With PBEsol+DMFT, we obtain for Ni9ZnSb2 (space group P4/mmm, no. 123) a largest persistent d-electron local moment in the paramagnet of 0.275 μ_B, a largest instantaneous d-electron local moment of 1.007 μ_B and a quasiparticle mass enhancement of 1.763.
Calculations on MnVSe3 (space group P2_1/m, no. 11) ((001) in-plane biaxial strain of +2.25%) with PBEsol+DMFT yield a largest persistent d-electron local moment in the paramagnet of 3.824 μ_B and a largest instantaneous d-electron local moment of 3.956 μ_B.
With PBEsol+DMFT, we obtain for InCrGaF6 (space group C2, no. 5) a largest persistent d-electron local moment in the paramagnet of 3.941 μ_B and a largest instantaneous d-electron local moment of 3.965 μ_B.
Calculations on Cr3NiP4 (space group Pm) with PBEsol+DMFT yield a largest persistent d-electron local moment in the paramagnet of 0.804 μ_B, a largest instantaneous d-electron local moment of 2.046 μ_B and a quasiparticle mass enhancement of 1.629.